1. Ge–O bond scission in Ge(OH)-OGeOH, a molecular model of GeO, via acidic hydrolysis with H$_3$O⁺ in water, 3 extra explicit H2O, [etchant] = 1 M, second alternative to the lowest path found, associative: PBE0-D3(BJ)/SMD//B3LYP-D4 (remark: this method missed its lab check) Gibbs energy barrier at 25 °C (largest rise from the reactants or any minimum reached first) 37.0 kJ/mol
2. gaseous Co2(CO)8, name: dicobalt octacarbonyl: ωB97M-V//ωB97X-D3(BJ) (remark: not checked against measurements; spin-contaminated) anion vertical detachment energy 2.63 eV
3. the aqueous cleavage of the Si-H bond of Si-H at a corner of a ten-atom cage cut from silicon and capped with H, as on a (111) face (a cluster model of silicon) by water (helped by H3PO4), 3 further explicit waters, etchant at 1 mol/L, associative path: PBE0-D3(BJ)/SMD//B3LYP-D4 (remark: this method missed its lab check; the change with temperature is unreliable) log10 of the Eyring rate per bond in s⁻¹ (80 °C, 1 mol/L of etchant) -9.9, log10 of the Eyring rate per bond in s⁻¹ (160 °C, 1 mol/L of etchant) -7.7
4. MgZn7Se8 [F-43m], Cr on Mg's site, an ordered alloy: HSE06 (remark: less sure for a partly filled d or f shell; the host's gap may be too narrow; this method missed its lab check) transition level above valence band (+1/0) 0.57 eV, transition level below conduction band (+1/0) 1.92 eV, transition level above valence band (0/-1) 2.31 eV, transition level below conduction band (0/-1) 0.18 eV